DFT results

We ran harmonic transition-state theory on rev-vdW-DF2 on NH3* → NH2* + H* on Ru(0001) precovered with 11.8 O/nm² (in-plane cell area 1.02 nm²) (remark: this method missed its lab check on clean surfaces' barriers) and found that its log₁₀ of the forward rate constant k_f (s⁻¹) at 200 °C is -4.8, its log₁₀ of the forward rate constant k_f (s⁻¹) at 300 °C is -1.6, its log₁₀ of the forward rate constant k_f (s⁻¹) at 400 °C is 0.6 and its log10 of the reverse rate coefficient in s⁻¹ per surface site at 300 °C, for unit coverages of the reacting species is 9.4.

When the reaction Mo(CH2CHCH2)Cp(CO)* → Mo(CH2CHCH2)(CO)* + (Cp)* on Mo(111) is calculated with harmonic transition-state theory on r²SCAN+rVV10//rev-vdW-DF2 (remark: the same calculation in rev-vdW-DF2 missed its lab check on barriers; DFT didn't follow the whole path), the log₁₀ of the forward rate constant k_f (s⁻¹) at 200 °C is 9.1, the log₁₀ of the forward rate constant k_f (s⁻¹) at 300 °C is 9.9, the log₁₀ of the forward rate constant k_f (s⁻¹) at 400 °C is 10.5 and the log10 of the reverse rate coefficient in s⁻¹ per surface site at 300 °C, for unit coverages of the reacting species is 5.7.